Simulation summary

r2SCAN with HSE06 band edges predicts that a W-for-Nb substitution in Ba6SnNb4O18 in R-3m (site 6c at 0 0 0.45) (remark: further charges may be stable) has a zero phonon line (hole capture at charge 0) of 3.93 eV, a relaxation energy (hole capture at charge 0) of 0.81 eV, a mean phonon energy (hole capture at charge 0) of 79 meV, a lower bound on the Huang Rhys factor (hole capture at charge 0) of 10.2, a classical barrier to nonradiative capture (hole capture at charge 0) of 3.03 eV and an emission peak if radiative (hole capture at charge 0) of 3.12 eV.
r2SCAN+rVV10 with HSE06 band edges predicts that a S-for-O substitution in beta-vanadium pentoxide (site 2e at 0.68 0.25 0.0) (remark: further charges may be stable) has a zero phonon line (hole capture at charge +1) of 2.19 eV, a relaxation energy (hole capture at charge +1) of 0.65 eV, a mean phonon energy (hole capture at charge +1) of 68 meV, a classical barrier to nonradiative capture (hole capture at charge +1) of 0.91 eV, an emission peak if radiative (hole capture at charge +1) of 1.54 eV and an emission width at 300 K (hole capture at charge +1) of 0.53 eV.
r2SCAN with HSE06 band edges gives interstitial H in BaCuSeF in P4/nmm a zero phonon line (hole capture at charge -1) of 1.34 eV, a relaxation energy (hole capture at charge -1) of 0.63 eV, an emission peak if radiative (hole capture at charge -1) of 0.72 eV and an emission width at 300 K (hole capture at charge -1) of 0.46 eV.
r2SCAN with HSE06 band edges gives a Mg monovacancy in MgAs2 in I4_122 (remark: further charges may be stable) a zero phonon line (electron capture at charge -1) of 0.77 eV, a relaxation energy (electron capture at charge -1) of 0.13 eV, an emission peak if radiative (electron capture at charge -1) of 0.64 eV and an emission width at 300 K (electron capture at charge -1) of 0.19 eV.